DFT results

MgPb2SnSeS3 (space group Pm) by DFT (r2SCAN) -> mean distance from S to its 6 nearest neighbours 2.904 Å, mean distance from Se to its 6 nearest neighbours 2.964 Å
C4Nb3Zr (space group I4/mmm) by DFT (r2SCAN) -> phonon-limited resistivity at 300 K 30.3 μΩ cm
SbRh3 (space group Pm-3m), on the lattice of VRh3 by DFT-PBEsol -> density of states within about 0.2 eV of the Fermi level 0.540 states/eV per atom, mean Fermi velocity 3.571 10⁵ m/s, Drude plasma energy (mean over directions) 4.056 eV, resistivity times mean free path, ρλ (mean over directions) 14.66 10⁻¹⁶ Ω m²
PdTiZn2 (space group F-43m) by DFT-PBEsol -> lowest optical phonon at the zone centre (negative if imaginary) 132.9 cm⁻¹, electron-phonon coupling constant λ 0.329, electrons' mean free path at 300 K 4.649 nm
BiRbSTe (space group R3m) by hybrid DFT (HSE06) -> lowest optical phonon at the zone centre (negative if imaginary) 44.24 cm⁻¹
PtSeTe (space group Pmn21) by hybrid DFT (HSE06) -> theoretical band gap 0.00 eV
InNi (space group P6/mmm), lattice fixed to that of CuIn by PBEsol+DMFT -> theoretical band gap 0.00 eV
Ag2HgS4Sn (space group I-42m) by DFT (r2SCAN) -> lattice constant a 5.755 Å, lattice constant c 11.94 Å, density 5.568 g/cm³, mean distance to the nearest neighbour 2.475 Å, shortest distance from Ag to its first shell of neighbours 2.545 Å, longest distance from Ag to its first shell of neighbours 2.545 Å; vs experiment: Ag2HgS4Sn (orthorhombic): density = 5.774 g/cm³ (calculated from lattice parameters, X-ray)
AuCuY2 (space group Amm2) by HSEsol+SOC -> density of states within about 0.2 eV of the Fermi level 0.668 states/eV per atom, mean Fermi velocity 3.481 10⁵ m/s
CdI2-type HfSe2, +1.6% strain along [1-100], no Poisson relaxation by rVV10 -> lowest optical phonon at the zone centre (negative if imaginary) 80.66 cm⁻¹
AsBe2K2P (space group P-6m2) by SOGGA11-X -> theoretical smallest direct gap 3.221 eV
NiSe2 (space group P-3m1), +2.4% biaxial strain in the (0001) plane, other dimensions held by HSE06+D3(BJ) (remark: without LO-TO splitting) -> top optical phonon 287 cm-1
AlGaIn6Sb8 (space group R3m) by DFT-PBEsol (remark: without LO-TO splitting) -> top optical phonon 305 cm-1
lime (CaO), +3% strain along [110], no Poisson relaxation by DFT (r2SCAN) -> energy relative to the unstrained cell 7.839 meV/atom, uniaxial stress, positive in tension 6.193 GPa
AuCdSr2 (space group Amm2) by PET-OMat-S (machine-learned potential) -> shear modulus (Hill average) 12.05 GPa, Young's modulus (Hill average) 31.73 GPa, Poisson's ratio (Hill average) 0.317, longitudinal speed of sound in a polycrystal 2.708 km/s, transverse speed of sound in a polycrystal 1.402 km/s, elastic Debye temperature 145.9 K
SrMgPtGe2 (space group I-4m2), +0.75% biaxial strain in the (001) plane by DFT (r2SCAN) -> lattice constant a 4.322 Å, lattice constant c 11.07 Å, density 7.262 g/cm³, mean distance to the nearest neighbour 2.731 Å, shortest distance from Pt to its first shell of neighbours 2.628 Å, longest distance from Pt to its first shell of neighbours 2.628 Å